DFT results

compound & case & functional & remark & result \\
\hline
freestanding Hf$_{0.5}$Zr$_{0.5}$O$_{2}$ membrane with (011) faces and 8 cation layers, derived from the monoclinic P21/c polymorph & Hf and Zr in alternate planes, with 3 NH3 taken up on each face per 38 Å² cell & LDA on r²SCAN+rVV10 geometries & not checked against measurements & surface energy σ (mean of both faces, relative to the crystal and free NH3 at 0 K) -0.01 J/m^2; E − E$_{ref}$ (ref.: bulk monoclinic P21/c with isolated NH$_{3}$ at 0 K) -3.7 meV per cation; ΔE per adsorbed NH$_{3}$ with respect to the clean film (negative when adsorption is favored) -1.384 eV \\
interstitial H in amorphous In-Ga-Sn-Zn oxide (In:Ga:Sn:Zn = 2:1:1:2) & charge -1, as a hydroxyl whose O is bonded to Zn at 1.96 Å, Zn at 1.99 Å, In at 2.36 Å, with the next O 2.17 Å from H & r2SCAN & a learned potential made the glass; this method's wavenumbers just missed their lab check & ν_O-H (harmonic) 3578 cm⁻¹; d(O–H) 0.974 Å; Bader atomic charge of H 0.58 e \\
non-crystalline Ga-Zn oxide of metal composition Ga:Zn = 2:1 & Ga atom (bonded to 4 O; 3.11 Å from the defect) at interstitial H (charge -1; as H on metal; nearest metals Ga at 1.5 Å, Ga at 2.5 Å, Ga at 2.8 Å, Ga at 3.0 Å and Ga at 3.1 Å) & r2SCAN & such values missed their lab check; a learned potential made the glass; usually not the lowest form at this charge & ⁷¹Ga quadrupolar coupling constant C_Q -14.1 MHz; quadrupolar asymmetry parameter η$_{Q}$ 0.47 \\
Si$_{2}$Cl$_{6}$ on the Si-terminated (10$\bar{1}$2) surface of NbSi$_{2}$ precovered with 7.8 Cl/nm² & 1.53 nm² cell & RPBE//rev-vdW-DF2 & the same calculation in rev-vdW-DF2 missed its lab check on clean surfaces; the surface itself rearranges; the layer rearranges into a lower form than its reference & adsorption energy ΔE$_{ads}$ (exothermic negative) 0.28 eV; E$_{ads}$ − E$_{ads}$(clean surface), positive if weaker -0.15 eV \\
baddeleyite-type HfO$_{2}$ & N–Ti defect pair (N$_{i}$–Ti$_{Hf}$), charge +2, spin 1/2, about C1 symmetry & HSE06 & - & integrated spin density summed over all Hf sites 0.01 electrons; integrated spin density summed over all N sites 0.68 electrons; integrated spin density summed over all O sites 0.30 electrons; integrated spin density summed over all Ti sites 0.00 electrons \\
SiH$_{2}$Cl$_{2}$(ads) → SiH$_{2}$Cl(ads) + Cl(ads) on Si-terminated TaSi$_{2}$(10$\bar{1}$2), CH$_{3}$O-precovered at 7.9 nm⁻² & 1.53 nm² cell & harmonic transition-state theory on optB88-vdW//rev-vdW-DF2 & the same calculation in rev-vdW-DF2 missed its lab check on clean surfaces' barriers; the surface itself rearranges; the layer rearranges into a lower form than its reference; an adsorbed state may be short-lived; it may split as it lands; the layer has a lower arrangement that the search missed; the saddle has no imaginary mode on a rigid slab; counts from the reactant's rearranged layer; the top may be too high, as its layer is in a higher form than the reactant's; the search may have missed a lower arrangement of the layer; may include a further rebuilding of the surface; a lower path, on which other bonds change too, may exist; the barrier may be too low, as DFT didn't follow the whole path & log10(k$_{1}$/s⁻¹), forward step, T = 200 °C 0.7; log10(k$_{1}$/s⁻¹), forward step, T = 300 °C 2.4; log10(k$_{1}$/s⁻¹), forward step, T = 400 °C 3.6 \\
initially bare Mo(110), then modified (added Cl: 4.8 per nm²) & recoil ejection of Mo from the surface, kick along the outward normal to the Mo atom, which has 10 Mo-Mo and 2 Mo-Cl bonds to the surface and lies 1.82 Å below the highest atom, 0.84 nm² cell at 0 K, one trajectory after a recoil of 9.989 eV & r²SCAN molecular dynamics & - & sphere-integrated magnetic moment on the Mo after 143.76 fs 4.46 μ_B; sphere-integrated magnetic moment on the Mo after 192.88 fs 4.52 μ_B; sphere-integrated magnetic moment on the Mo after 255.4 fs 4.55 μ_B \\
amorphous In-Ga-Zn oxide (In:Ga:Zn = 2:3:1) & O atom (bonded to 1 In and 2 Ga; 3.58 Å from the defect) at interstitial H (charge -1; as H on metal; nearest metals Ga at 1.6 Å, Ga at 2.3 Å, Ga at 2.5 Å, Ga at 2.7 Å and Ga at 3.0 Å) & r2SCAN & such values missed their lab check; a learned potential made the glass; usually not the lowest form at this charge & ¹⁷O C_Q 5.22 MHz; quadrupolar asymmetry parameter η$_{Q}$ 0.61 \\